Relaxed structures from a DFT study of the gas-phase protolysis Ta(CH3)3(NH2)Cl + NH3 → Ta(CH3)3(NH2)2 + HCl

They can include metastable forms and fragments. Learned potentials proposed many of the starting structures.

A free molecule (3 C, 1 Cl, 11 H, 1 N and 1 Ta atoms, singlet), relaxed in ωB97X-D3(BJ):
17
pbc="F F F"
Ta 0.182 0.123 0.161
C -0.825 2.006 -0.074
H -0.633 2.661 0.791
H -1.914 1.864 -0.182
H -0.462 2.518 -0.982
C -0.359 -1.011 1.898
H -1.447 -1.188 1.94
H -0.035 -0.511 2.824
H 0.135 -1.999 1.845
C 1.665 -0.63 -1.227
H 1.278 -1.358 -1.956
H 2.093 0.226 -1.78
H 2.492 -1.095 -0.665
Cl 2.006 1.178 1.234
N -1.121 -0.77 -1.045
H -0.933 -1.374 -1.831
H -2.122 -0.642 -0.952

A free molecule (3 C, 13 H, 2 N and 1 Ta atoms, singlet), relaxed in ωB97X-D3(BJ):
19
pbc="F F F"
Ta -0.022 -0.071 0.029
C -2.117 -0.116 -0.483
H -2.441 0.812 -0.982
H -2.328 -0.959 -1.165
H -2.733 -0.247 0.425
C 0.577 -1.893 1.007
H 0.02 -2.047 1.948
H 0.419 -2.769 0.355
H 1.652 -1.851 1.257
C 1.343 1.61 -0.393
H 0.749 2.373 -0.931
H 2.191 1.333 -1.039
H 1.753 2.086 0.511
N -0.278 1.046 1.676
H 0.135 1.913 1.979
H -0.984 0.758 2.347
N 0.611 -0.54 -1.816
H 0.191 -1.341 -2.28
H 1.262 -0.096 -2.444

The reactants' complex (3 C, 1 Cl, 14 H, 2 N and 1 Ta atoms, singlet), relaxed in ωB97X-D3(BJ):
21
pbc="F F F"
Ta 0.066 0.392 -0.319
C 0.34 0.962 1.776
H -0.463 1.647 2.089
H 1.298 1.504 1.887
H 0.343 0.109 2.476
C -0.031 -1.525 -1.369
H -0.029 -2.401 -0.699
H -0.944 -1.576 -1.982
H 0.832 -1.612 -2.056
C -1.876 -0.295 0.453
H -2.561 -0.64 -0.339
H -1.683 -1.162 1.114
H -2.395 0.464 1.061
Cl 1.84 1.597 -1.478
N -1.059 1.735 -1.244
H -0.704 2.457 -1.853
H -2.064 1.775 -1.159
N 2.039 -0.737 0.343
H 2.669 -0.084 0.797
H 1.866 -1.511 0.979
H 2.515 -1.099 -0.478
